First-principles data

crystal, functional, remark, result
reaction SiF3(a) → SiF2(a) + F(a) on RhSi(011) in the MnP structure with Si termination (axes b < a < c), harmonic transition-state theory on rev-vdW-DF2, this method missed its lab check on barriers, log10 kf(200 °C) in s⁻¹ 11.2; log10 kf(300 °C) in s⁻¹ 11.4; log10 kf(400 °C) in s⁻¹ 11.5; log10 of the backward rate constant in site⁻¹ s⁻¹ at 300 °C and unit coverages 8.2
dissociation of adsorbed AlClI3 into adsorbed AlClI2 and an adsorbed I atom on Al-terminated γ-TiAl(110), harmonic transition-state theory on optB88-vdW//rev-vdW-DF2, "the same calculation in rev-vdW-DF2 missed its lab check on barriers; a bond is so stretched that an adsorbate may be little more than its pieces; only an estimate, as no saddle converged", log10 kf(200 °C) in s⁻¹ 12.1; log10 kf(300 °C) in s⁻¹ 12.2; log10 kf(400 °C) in s⁻¹ 12.2